DFT results

AM05 gives SrNbO3 (space group No. 127) (remark: doubtful: it includes the strain energy of another functional's geometry) a formation energy of -2.83 eV/atom.
DFT-PBEsol predicts that ordered Mo0.5W0.5Pt5 (space group No. 12) has a formation energy of -0.22 eV/atom.
PET-OMat-S (machine-learned potential) predicts that MgCdC2N4 (space group No. 166) (2 + 2 superlattice) has a formation energy of -0.34 eV/atom.
MS0 predicts that Cs2SrCaBr6 (space group Fm-3m) has a formation energy of -2.23 eV/atom.
hybrid DFT (HSE06) predicts that TiMoSb (space group No. 107) has a formation energy of -0.21 eV/atom.
r²SCAN+SOC gives VWCN (space group No. 156) a formation energy of -0.66 eV/atom.
hybrid DFT (HSE06) predicts that Au2Al3 (space group No. 164) has a formation energy of -0.34 eV/atom.
PET-OMat-S (machine-learned potential) predicts that Cs4BeSb2 (space group R-3m) has a formation energy of -0.36 eV/atom.
hybrid DFT (HSE06) predicts that WTi3N4 (space group No. 35) has a formation energy of -1.32 eV/atom.
GAM predicts that BaPdPt2O6 (space group Cmmm) has a formation energy of -0.67 eV/atom.
DFT (r2SCAN) predicts that NbInO2 (space group R-3m) has a formation energy of -1.85 eV/atom.
hybrid DFT (HSE06) gives InAlB2P4 (space group No. 25) (remark: doubtful: it includes the strain energy of another functional's geometry) a formation energy of -0.15 eV/atom.